{"compound": "Al-for-Cu substitution at the Σ5 (310)[001] STGB of θ-CuAl2", "system": "0.91 nm² per antisite atom", "method": "r2SCAN", "remark": "not checked against measurements", "Rice-Wang Δ(2γ_int) per antisite atom, negative if embrittling, with the antisite atom at its most stable site on either fracture surface [eV]": -1.00, "change in the work of separation per unit area for an antisite atom at its lowest-energy site on either of the two fracture surfaces [J/m²]": -0.18, "antisite segregation energy to the free surface relative to a substitutional site in bulk CuAl2, most stable site on either fracture surface (negative if bound) [eV]": -1.03}
{"compound": "Si substituting for Ni at the coincidence interface of Si-terminated NiSi2(111) with Ta-terminated WC-type TaN(0001)", "system": "one antisite atom per 0.88 nm², matched at 7:12 surface cells, rotated by 10.9°, TaN strained by -1% and -1%", "method": "RPBE", "remark": "the same calculation in r2SCAN missed its lab check; an idealized interface, with no sites tried inside the TaN; the conductor would break within itself first", "Rice–Wang cohesion change ΔW_sep per antisite atom on the TaN fracture surface (negative means embrittling, positive means strengthening) [eV]": 0.02}
{"compound": "Ni-for-Si substitution at the Σ5 (310)[001] STGB of fluorite NiSi2", "system": "0.92 nm² per antisite atom", "method": "RPBE", "remark": "not checked against measurements; the fracture surfaces are metastable; the cut leaves faces that lie above the crystal's plain ones", "Rice-Wang Δ(2γ_int) per antisite atom, negative if embrittling, with the antisite atom at its most stable site on either fracture surface [eV]": -0.06}
{"compound": "W substituted for Si at the (211) twin boundary of C11b-type WSi2", "system": "0.85 nm² per antisite atom", "method": "r2SCAN", "remark": "not checked against measurements", "Rice-Wang Δ(2γ_int) per antisite atom, negative if embrittling, for the as-cleaved site of the antisite atom [eV]": 0.75, "change in the work of separation per area (antisite atom left where the cleavage finds it) [J/m²]": 0.14, "free-surface segregation energy from a substitutional site in bulk WSi2 (negative if bound) (antisite atom left where the cleavage finds it) [eV]": -2.65}